Relaxed structures from a DFT study of these cases:
- tetrakis(dimethylamido)hafnium adsorbed on a full inhibitor layer of 1,2-ethanedithiol (bound by ethanedithiol → C2H5S2* + ½ H2; 3.2 per nm²) on bare Ru(0001)
- the reaction [C2H4S2]H* + Hf(NMe2)4 → [C2H4S2]Hf(NMe2)3* + HNMe2 (Hf(NMe2)4 = tetrakis(dimethylamido)hafnium) at a full inhibitor layer of 1,2-ethanedithiol (bound by ethanedithiol → C2H5S2* + ½ H2; 3.2 per nm²) on bare Ru(0001)
- the reaction Hf(NMe2)4 → C8H23HfN4* + H* (by C-H scission; Hf(NMe2)4 = tetrakis(dimethylamido)hafnium) at a full inhibitor layer of 1,2-ethanedithiol (bound by ethanedithiol → C2H5S2* + ½ H2; 3.2 per nm²) on bare Ru(0001)
- the reaction Hf(NMe2)4 → Hf(NMe2)3* + NMe2* (Hf(NMe2)4 = tetrakis(dimethylamido)hafnium) at a full inhibitor layer of 1,2-ethanedithiol (bound by ethanedithiol → C2H5S2* + ½ H2; 3.2 per nm²) on bare Ru(0001)
- tetrakis(dimethylamido)hafnium adsorbed on a full inhibitor layer of 1,2-ethanedithiol (bound by ethanedithiol → C2H5S2* + ½ H2; 3.2 per nm²), less one molecule per cell, on bare Ru(0001)
- the reaction [C2H4S2]H* + Hf(NMe2)4 → [C2H4S2]Hf(NMe2)3* + HNMe2 (Hf(NMe2)4 = tetrakis(dimethylamido)hafnium) at a full inhibitor layer of 1,2-ethanedithiol (bound by ethanedithiol → C2H5S2* + ½ H2; 3.2 per nm²), less one molecule per cell, on bare Ru(0001)
- the reaction Hf(NMe2)4 → C8H23HfN4* + H* (by C-H scission; Hf(NMe2)4 = tetrakis(dimethylamido)hafnium) at a full inhibitor layer of 1,2-ethanedithiol (bound by ethanedithiol → C2H5S2* + ½ H2; 3.2 per nm²), less one molecule per cell, on bare Ru(0001)
- the reaction Hf(NMe2)4 → Hf(NMe2)3* + NMe2* (Hf(NMe2)4 = tetrakis(dimethylamido)hafnium) at a full inhibitor layer of 1,2-ethanedithiol (bound by ethanedithiol → C2H5S2* + ½ H2; 3.2 per nm²), less one molecule per cell, on bare Ru(0001)

They can include metastable forms and reference structures, such as a clean host or a free molecule. Learned potentials proposed many of the starting structures, and made any amorphous part.

A slab (C16H44HfN4Ru100S8), relaxed in r2SCAN+rVV10 with the first 50 atoms held:
173
Lattice="13.485 0 0 -6.7425 11.6784 0 0 0 27.5" pbc="T T F"
Ru 0 1.557 6
Ru 2.697 1.557 6
Ru 5.394 1.557 6
Ru 8.091 1.557 6
Ru 10.788 1.557 6
Ru -1.349 3.893 6
Ru 1.348 3.893 6
Ru 4.045 3.893 6
Ru 6.742 3.893 6
Ru 9.439 3.893 6
Ru -2.697 6.229 6
Ru 0 6.229 6
Ru 2.697 6.229 6
Ru 5.394 6.229 6
Ru 8.091 6.229 6
Ru -4.046 8.564 6
Ru -1.349 8.564 6
Ru 1.348 8.564 6
Ru 4.045 8.564 6
Ru 6.742 8.564 6
Ru -5.394 10.9 6
Ru -2.697 10.9 6
Ru 0 10.9 6
Ru 2.697 10.9 6
Ru 5.394 10.9 6
Ru 1.348 0.779 8.126
Ru 4.045 0.779 8.126
Ru 6.742 0.779 8.126
Ru 9.439 0.779 8.126
Ru 12.136 0.779 8.126
Ru 0 3.114 8.126
Ru 2.697 3.114 8.126
Ru 5.394 3.114 8.126
Ru 8.091 3.114 8.126
Ru 10.788 3.114 8.126
Ru -1.349 5.45 8.126
Ru 1.348 5.45 8.126
Ru 4.045 5.45 8.126
Ru 6.742 5.45 8.126
Ru 9.439 5.45 8.126
Ru -2.697 7.786 8.126
Ru 0 7.786 8.126
Ru 2.697 7.786 8.126
Ru 5.394 7.786 8.126
Ru 8.091 7.786 8.126
Ru -4.046 10.121 8.126
Ru -1.349 10.121 8.126
Ru 1.348 10.121 8.126
Ru 4.045 10.121 8.126
Ru 6.742 10.121 8.126
Ru 0.009 1.551 10.241
Ru 2.695 1.553 10.245
Ru 8.092 1.565 10.235
Ru -1.346 3.874 10.234
Ru 1.355 3.897 10.24
Ru 4.052 3.881 10.241
Ru 9.435 3.88 10.239
Ru -2.697 6.223 10.235
Ru 0.009 6.236 10.242
Ru -4.043 8.566 10.249
Ru -1.345 8.569 10.233
Ru 6.749 8.561 10.225
Ru -2.7 10.909 10.248
Ru -0.003 10.903 10.224
Ru 2.686 10.904 10.248
Ru 5.383 1.557 10.262
Ru 10.785 1.552 10.262
Ru 6.747 3.889 10.267
Ru 2.684 6.235 10.262
Ru 5.396 6.231 10.262
Ru 8.085 6.234 10.261
Ru 1.358 8.567 10.251
Ru 4.052 8.56 10.257
Ru -5.386 10.903 10.254
Ru 5.405 10.906 10.267
Ru 1.326 0.789 12.283
Ru 4.059 0.81 12.343
Ru 6.791 0.78 12.257
Ru -0.008 3.074 12.266
Ru 5.434 3.065 12.323
Ru 8.067 3.07 12.291
Ru 1.384 5.379 12.344
Ru 9.446 5.443 12.325
Ru -1.31 5.462 12.299
Ru 4.063 5.464 12.262
Ru -2.711 7.785 12.256
Ru -0.05 7.774 12.333
Ru 5.39 7.772 12.332
Ru 8.131 7.782 12.323
Ru -1.32 10.112 12.25
Ru 4.046 10.145 12.26
Ru 6.774 10.161 12.322
Ru 9.421 0.765 12.357
Ru 12.136 0.762 12.356
Ru 10.793 3.125 12.353
Ru 2.649 3.161 12.352
Ru 6.735 5.424 12.384
Ru 2.714 7.786 12.374
Ru -3.975 10.139 12.394
Ru 1.323 10.114 12.354
S 6.79 8.502 14.024
N 2.032 4.296 14.079
S 10.147 4.375 14.219
S 1.985 9.022 14.231
S 10.745 0.504 14.266
H 3.836 5.412 14.331
S -0.614 6.53 14.264
H 0.22 3.211 14.439
H -1.101 9.87 14.352
S 4.544 1.521 14.535
H 6.607 0.261 14.712
S 6.794 5.169 14.736
H -2.957 7.241 14.692
S -3.475 10.424 14.668
H 0.969 0.881 14.843
H 4.752 9.883 14.822
C 3.028 4.938 14.921
C 1.04 3.722 14.975
H 9.167 3.805 14.98
H 5.85 4.257 15.068
H 1.038 8.473 15.051
C -1.657 10.458 15.117
C 5.65 0.191 15.256
C -2.171 6.724 15.267
C 4.079 10.606 15.292
H 5.01 6.691 15.404
H -3.707 9.284 15.379
H 6.698 11.248 15.401
H 2.572 5.745 15.516
H 1.508 2.982 15.642
H 3.497 4.207 15.594
H 0.584 4.503 15.598
C 2.76 9.968 15.635
C 0.344 0.552 15.695
H -0.49 1.263 15.749
C -2.645 5.351 15.674
C 6.818 7.775 15.747
C 6.019 6.498 15.776
H 2.011 10.707 15.934
H 7.866 7.626 16.02
H -1.842 4.756 16.116
H -1.577 9.905 16.057
H -1.92 7.314 16.155
H 4.548 10.947 16.22
H 5.848 0.435 16.307
H 9.995 5.408 16.366
H 6.368 8.519 16.411
H 2.892 9.24 16.442
Hf 3.055 0.815 16.635
H 5.976 6.09 16.79
N 1.111 0.495 16.92
H 5.498 2.633 17.05
H 4.759 4.202 17.383
N 3.471 2.545 17.631
H -4.394 9.706 17.593
C 4.784 3.147 17.701
H -2.77 9.038 17.851
H 6.641 10.756 17.904
N -2.92 11.157 17.974
C 0.34 0.074 18.062
H 2.439 4.329 18.094
C -3.471 9.832 18.163
H 12.993 0.767 18.257
H 1.536 2.834 18.393
C 2.527 3.288 18.443
H -0.933 10.673 18.53
H 5.361 0.7 18.716
H 5.185 3.133 18.726
C -1.754 11.357 18.804
H 0.967 0.031 18.955
H -3.705 9.648 19.222
H 2.839 3.323 19.497
H -1.98 11.176 19.866

A slab (C8H20Ru100S8), relaxed in r2SCAN+rVV10 with the first 50 atoms held:
136
Lattice="13.485 0 0 -6.7425 11.6784 0 0 0 25" pbc="T T F"
Ru 0 1.557 6
Ru 2.697 1.557 6
Ru 5.394 1.557 6
Ru 8.091 1.557 6
Ru 10.788 1.557 6
Ru -1.349 3.893 6
Ru 1.348 3.893 6
Ru 4.045 3.893 6
Ru 6.742 3.893 6
Ru 9.439 3.893 6
Ru -2.697 6.229 6
Ru 0 6.229 6
Ru 2.697 6.229 6
Ru 5.394 6.229 6
Ru 8.091 6.229 6
Ru -4.046 8.564 6
Ru -1.349 8.564 6
Ru 1.348 8.564 6
Ru 4.045 8.564 6
Ru 6.742 8.564 6
Ru -5.394 10.9 6
Ru -2.697 10.9 6
Ru 0 10.9 6
Ru 2.697 10.9 6
Ru 5.394 10.9 6
Ru 1.348 0.779 8.126
Ru 4.045 0.779 8.126
Ru 6.742 0.779 8.126
Ru 9.439 0.779 8.126
Ru 12.136 0.779 8.126
Ru 0 3.114 8.126
Ru 2.697 3.114 8.126
Ru 5.394 3.114 8.126
Ru 8.091 3.114 8.126
Ru 10.788 3.114 8.126
Ru -1.349 5.45 8.126
Ru 1.348 5.45 8.126
Ru 4.045 5.45 8.126
Ru 6.742 5.45 8.126
Ru 9.439 5.45 8.126
Ru -2.697 7.786 8.126
Ru 0 7.786 8.126
Ru 2.697 7.786 8.126
Ru 5.394 7.786 8.126
Ru 8.091 7.786 8.126
Ru -4.046 10.121 8.126
Ru -1.349 10.121 8.126
Ru 1.348 10.121 8.126
Ru 4.045 10.121 8.126
Ru 6.742 10.121 8.126
Ru 0.012 1.568 10.248
Ru 2.694 1.555 10.248
Ru 8.094 1.566 10.237
Ru -1.343 3.872 10.231
Ru 1.335 3.899 10.235
Ru 4.047 3.903 10.241
Ru 6.762 3.891 10.247
Ru 9.439 3.883 10.243
Ru -2.694 6.225 10.24
Ru 0.007 6.239 10.24
Ru 5.388 6.218 10.248
Ru -4.034 8.554 10.248
Ru -1.337 8.572 10.246
Ru 4.044 8.558 10.248
Ru 6.754 8.558 10.227
Ru -2.688 10.897 10.243
Ru -0.009 10.907 10.229
Ru 2.683 10.904 10.245
Ru 10.79 1.548 10.262
Ru 5.396 1.551 10.255
Ru 2.698 6.226 10.274
Ru 8.089 6.235 10.26
Ru 1.351 8.569 10.254
Ru -5.387 10.904 10.257
Ru 5.407 10.912 10.254
Ru 4.048 10.138 12.248
Ru 4.088 0.804 12.328
Ru 6.78 0.765 12.284
Ru 0.025 3.101 12.284
Ru 2.693 3.127 12.339
Ru 5.45 3.094 12.294
Ru 8.08 3.068 12.29
Ru 10.81 3.13 12.344
Ru -1.296 5.448 12.294
Ru 1.384 5.417 12.307
Ru 4.027 5.476 12.291
Ru 9.453 5.455 12.334
Ru -2.705 7.814 12.28
Ru -0.044 7.775 12.347
Ru 5.389 7.758 12.303
Ru 8.129 7.77 12.33
Ru -3.997 10.113 12.338
Ru -1.338 10.12 12.29
Ru 6.727 10.125 12.303
Ru 1.329 0.775 12.373
Ru 9.44 0.769 12.361
Ru 12.125 0.779 12.353
Ru 6.735 5.415 12.366
Ru 2.719 7.775 12.383
Ru 1.31 10.124 12.354
S 6.738 8.45 14.038
S 3.982 2.374 14.1
S 10.204 4.363 14.207
S -0.37 6.373 14.225
S 2.02 9.063 14.232
S -4.639 11.27 14.229
S 10.773 0.593 14.293
S 6.748 5.139 14.719
H 4.767 9.946 14.686
H -2.59 7.148 14.903
H 9.265 3.764 14.998
H 5.86 4.14 14.951
H 4.791 6.506 15.123
H 1.078 8.522 15.056
H -5.553 10.684 15.059
C 4.136 10.654 15.231
C -1.834 6.501 15.366
H -2.529 11.358 15.356
C 3.247 0.13 15.593
C 5.748 6.389 15.643
C 2.826 10.016 15.615
C 3.345 1.626 15.688
C -2.39 5.132 15.665
C 6.472 7.708 15.729
H 2.378 2.099 15.873
H 2.081 10.751 15.928
H -1.61 4.427 15.959
H 4.678 10.934 16.141
H 7.457 7.616 16.191
H -1.48 6.965 16.291
H 5.873 8.432 16.287
H 10.328 5.183 16.442
H 2.979 9.286 16.417
H 4.054 1.919 16.466
H -3.9 11.37 16.51
H 5.591 5.972 16.642

A slab (C16H44HfN4Ru100S8), relaxed in r2SCAN+rVV10 with the first 50 atoms held:
173
Lattice="13.485 0 0 -6.7425 11.6784 0 0 0 27.5" pbc="T T F"
Ru 0 1.557 6
Ru 2.697 1.557 6
Ru 5.394 1.557 6
Ru 8.091 1.557 6
Ru 10.788 1.557 6
Ru -1.349 3.893 6
Ru 1.348 3.893 6
Ru 4.045 3.893 6
Ru 6.742 3.893 6
Ru 9.439 3.893 6
Ru -2.697 6.229 6
Ru 0 6.229 6
Ru 2.697 6.229 6
Ru 5.394 6.229 6
Ru 8.091 6.229 6
Ru -4.046 8.564 6
Ru -1.349 8.564 6
Ru 1.348 8.564 6
Ru 4.045 8.564 6
Ru 6.742 8.564 6
Ru -5.394 10.9 6
Ru -2.697 10.9 6
Ru 0 10.9 6
Ru 2.697 10.9 6
Ru 5.394 10.9 6
Ru 1.348 0.779 8.126
Ru 4.045 0.779 8.126
Ru 6.742 0.779 8.126
Ru 9.439 0.779 8.126
Ru 12.136 0.779 8.126
Ru 0 3.114 8.126
Ru 2.697 3.114 8.126
Ru 5.394 3.114 8.126
Ru 8.091 3.114 8.126
Ru 10.788 3.114 8.126
Ru -1.349 5.45 8.126
Ru 1.348 5.45 8.126
Ru 4.045 5.45 8.126
Ru 6.742 5.45 8.126
Ru 9.439 5.45 8.126
Ru -2.697 7.786 8.126
Ru 0 7.786 8.126
Ru 2.697 7.786 8.126
Ru 5.394 7.786 8.126
Ru 8.091 7.786 8.126
Ru -4.046 10.121 8.126
Ru -1.349 10.121 8.126
Ru 1.348 10.121 8.126
Ru 4.045 10.121 8.126
Ru 6.742 10.121 8.126
Ru 0.008 1.568 10.236
Ru 2.696 1.559 10.242
Ru 8.091 1.552 10.246
Ru 10.785 1.551 10.238
Ru 1.342 3.902 10.242
Ru 4.048 3.884 10.237
Ru 2.693 6.227 10.241
Ru 5.391 6.22 10.233
Ru -1.356 8.557 10.223
Ru 1.355 8.562 10.238
Ru 4.036 8.551 10.221
Ru 6.754 8.56 10.227
Ru 5.412 10.902 10.242
Ru 5.402 1.555 10.253
Ru -1.347 3.882 10.258
Ru 6.742 3.896 10.27
Ru 9.441 3.895 10.257
Ru -2.697 6.23 10.259
Ru 0.003 6.227 10.252
Ru 8.099 6.221 10.266
Ru -4.043 8.555 10.271
Ru -5.391 10.901 10.252
Ru -2.692 10.906 10.261
Ru 0 10.902 10.264
Ru 2.691 10.914 10.251
Ru 4.084 0.819 12.329
Ru 9.45 0.81 12.348
Ru 12.166 0.774 12.298
Ru 0.064 3.12 12.28
Ru 2.653 3.144 12.279
Ru 5.416 3.114 12.314
Ru 8.101 3.142 12.286
Ru 10.768 3.145 12.326
Ru 1.379 5.444 12.291
Ru 4.042 5.433 12.335
Ru 9.424 5.434 12.3
Ru 2.685 7.731 12.271
Ru -2.718 7.754 12.345
Ru 0.041 7.765 12.313
Ru 5.408 7.805 12.264
Ru 8.109 7.752 12.34
Ru -4.04 10.141 12.328
Ru -1.336 10.12 12.308
Ru 1.371 10.131 12.337
Ru 4.036 10.101 12.305
Ru 6.722 10.121 12.306
Ru 1.354 0.799 12.352
Ru 6.747 0.795 12.369
Ru -1.325 5.413 12.367
Ru 6.719 5.442 12.364
S -1.325 8.467 14.021
S 10.892 1.407 14.074
S 6.7 8.53 14.082
S 2.72 9.992 14.202
S -4.641 11.366 14.204
S 5.396 1.413 14.278
S 5.304 5.361 14.364
H 7.743 3.968 14.639
S -1.361 5.147 14.714
H 3.975 7.308 14.688
H -0.47 4.156 14.966
H 2.869 4.471 14.96
H 2.691 8.894 15.022
H -5.587 10.802 15.017
H 9.306 5.568 15.101
H 0.575 6.535 15.141
H -1.9 10.922 15.215
C 4.764 6.887 15.315
H 7.696 6.212 15.392
H 8.659 0.148 15.471
C 4.554 0.256 15.507
C 3.064 0.431 15.596
C 10.794 0.351 15.622
H 2.797 1.487 15.629
C -0.389 6.413 15.649
C 5.802 7.933 15.619
C 2.795 11.203 15.613
H 4.96 11.423 15.629
H 1.743 3.363 15.746
H 9.867 3.436 15.671
N 7.863 4.124 15.662
C 8.422 5.488 15.744
C -1.119 7.732 15.719
H 8.633 2.177 15.767
C 2.533 4.111 15.934
H 5.312 8.83 16.012
C 8.899 3.174 16.105
H 4.325 6.504 16.237
H -2.118 7.64 16.15
H 6.552 7.599 16.338
H -0.534 8.454 16.296
H 7.079 0.797 16.372
H 4.971 0.508 16.481
H 10.8 1.035 16.475
Hf 5.666 3.664 16.544
H 2.049 4.951 16.465
H 2.686 10.608 16.525
H -4.055 11.61 16.495
N 3.616 3.557 16.716
H -0.245 6.002 16.653
H 8.713 5.705 16.771
H 8.966 3.182 17.195
C 7.06 0.944 17.451
H 2.318 2.221 17.725
H 8.101 0.957 17.814
N 6.356 2.157 17.798
H 6.584 0.055 17.898
C 3.068 2.998 17.942
N 5.808 5.097 17.996
H 3.796 5.692 18.085
H 7.821 4.636 18.421
H 2.556 3.769 18.54
H 4.958 6.962 18.524
H 3.842 2.547 18.563
C 4.745 5.882 18.585
H 7.409 6.353 18.607
C 7.036 5.325 18.734
C 6.26 2.225 19.247
H 5.713 1.358 19.649
H 5.744 3.128 19.57
H 7.257 2.215 19.716
H 4.62 5.645 19.653
H 6.878 5.174 19.813

A slab (C14H37HfN3Ru100S8), relaxed in r2SCAN+rVV10 with the first 50 atoms held:
163
Lattice="13.485 0 0 -6.7425 11.6784 0 0 0 27.5" pbc="T T F"
Ru 0 1.557 6
Ru 2.697 1.557 6
Ru 5.394 1.557 6
Ru 8.091 1.557 6
Ru 10.788 1.557 6
Ru -1.349 3.893 6
Ru 1.348 3.893 6
Ru 4.045 3.893 6
Ru 6.742 3.893 6
Ru 9.439 3.893 6
Ru -2.697 6.229 6
Ru 0 6.229 6
Ru 2.697 6.229 6
Ru 5.394 6.229 6
Ru 8.091 6.229 6
Ru -4.046 8.564 6
Ru -1.349 8.564 6
Ru 1.348 8.564 6
Ru 4.045 8.564 6
Ru 6.742 8.564 6
Ru -5.394 10.9 6
Ru -2.697 10.9 6
Ru 0 10.9 6
Ru 2.697 10.9 6
Ru 5.394 10.9 6
Ru 1.348 0.779 8.126
Ru 4.045 0.779 8.126
Ru 6.742 0.779 8.126
Ru 9.439 0.779 8.126
Ru 12.136 0.779 8.126
Ru 0 3.114 8.126
Ru 2.697 3.114 8.126
Ru 5.394 3.114 8.126
Ru 8.091 3.114 8.126
Ru 10.788 3.114 8.126
Ru -1.349 5.45 8.126
Ru 1.348 5.45 8.126
Ru 4.045 5.45 8.126
Ru 6.742 5.45 8.126
Ru 9.439 5.45 8.126
Ru -2.697 7.786 8.126
Ru 0 7.786 8.126
Ru 2.697 7.786 8.126
Ru 5.394 7.786 8.126
Ru 8.091 7.786 8.126
Ru -4.046 10.121 8.126
Ru -1.349 10.121 8.126
Ru 1.348 10.121 8.126
Ru 4.045 10.121 8.126
Ru 6.742 10.121 8.126
Ru 10.786 1.55 10.236
Ru 2.69 1.56 10.244
Ru 1.341 3.902 10.242
Ru 4.046 3.887 10.235
Ru 9.442 3.897 10.249
Ru 0.004 6.222 10.25
Ru 2.69 6.232 10.235
Ru 5.39 6.225 10.246
Ru -1.354 8.555 10.222
Ru 1.358 8.562 10.236
Ru 4.034 8.555 10.232
Ru 6.752 8.555 10.232
Ru 0.007 1.563 10.255
Ru 5.398 1.561 10.256
Ru 8.09 1.553 10.257
Ru -1.347 3.881 10.26
Ru 6.736 3.892 10.252
Ru -2.697 6.226 10.258
Ru 8.104 6.225 10.251
Ru -4.038 8.557 10.256
Ru -5.393 10.9 10.258
Ru -2.695 10.905 10.26
Ru -0.004 10.898 10.257
Ru 2.691 10.912 10.251
Ru 5.407 10.901 10.254
Ru 4.081 0.822 12.337
Ru 9.443 0.806 12.333
Ru 12.161 0.772 12.324
Ru 0.066 3.126 12.286
Ru 2.662 3.141 12.282
Ru 5.418 3.122 12.295
Ru 8.078 3.139 12.287
Ru 10.768 3.148 12.321
Ru 1.384 5.437 12.291
Ru 6.732 5.435 12.347
Ru 9.422 5.447 12.292
Ru -2.721 7.748 12.339
Ru 2.693 7.732 12.278
Ru 0.052 7.753 12.304
Ru 5.398 7.805 12.297
Ru 8.113 7.758 12.333
Ru -4.045 10.136 12.325
Ru -1.333 10.098 12.298
Ru 1.367 10.128 12.331
Ru 4.027 10.113 12.322
Ru 6.721 10.136 12.303
Ru 1.36 0.803 12.374
Ru 6.741 0.792 12.36
Ru -1.328 5.409 12.362
Ru 4.046 5.448 12.351
S -1.305 8.41 14.01
S 10.832 1.479 14.061
S 6.753 8.43 14.077
S 2.676 10.095 14.226
S -4.641 11.309 14.234
S 5.33 1.065 14.324
S 5.364 5.215 14.275
H 8.267 3.358 14.724
S -1.476 5.128 14.71
H 2.892 3.353 14.888
H -0.655 4.082 14.982
H -1.95 10.495 15.04
H -5.623 10.73 14.986
H 0.527 6.416 15.145
H 2.661 9.023 15.08
H 8.757 4.97 15.237
H 4.357 7.197 15.224
H 8.43 0.284 15.353
C 5.225 6.604 15.522
C -2.12 11.472 15.491
C 8.471 3.974 15.617
H 2.449 4.905 15.576
C -0.442 6.338 15.65
C 6.464 7.448 15.632
C 2.577 11.374 15.586
C 3.157 0.038 15.726
C 10.547 0.562 15.671
C -1.113 7.688 15.715
C 2.7 3.865 15.843
H 7.361 6.845 15.778
H 4.714 11.665 15.854
H 2.942 1.072 16.006
Hf 5.588 3.094 15.954
H 9.359 3.541 16.107
H -2.111 7.642 16.156
H 1.805 3.396 16.284
H -0.493 8.393 16.277
H 10.427 1.322 16.448
H 6.373 8.173 16.446
H -1.56 11.576 16.419
N 7.331 3.996 16.498
H 5.021 6.098 16.471
H 2.419 10.808 16.509
H -3.962 11.048 16.505
N 3.839 3.774 16.732
H -0.319 5.923 16.655
H 7.874 1.72 17.433
N 5.783 1.852 17.621
H 7.972 5.615 17.697
C 7.641 4.569 17.784
H 7.089 0.215 17.952
C 7.062 1.316 18.041
C 3.56 4.341 18.028
H 3.32 5.414 17.961
H 3.77 1.706 18.193
H 8.452 4.019 18.288
H 6.767 4.547 18.438
H 4.72 0.243 18.508
C 4.751 1.346 18.499
H 2.696 3.853 18.506
H 4.418 4.224 18.693
H 7.275 1.548 19.097
H 4.925 1.654 19.543
